Calculated properties

With r2SCAN meta-GGA, we obtain for BaMoAl₄Ge₂ (barium molybdenum aluminum germanide) [P4/mmm] a largest atomic magnetic moment of 0.89 μ_B, a μ0M of 0.00 T, a spin polarization ratio at the Fermi energy (absolute value) of 0.0 % and an energy gain of the FM state over the most stable alternative spin configuration of -13.2 meV per magnetic atom. With r2SCAN meta-GGA, we obtain for Na₂MnVO₄ (sodium manganese vanadium oxide) [Pc] a largest atomic magnetic moment of 3.86 μ_B, a μ0M of 0.42 T and an energy gain of the FM state over the most stable alternative spin configuration of -27 meV per magnetic atom.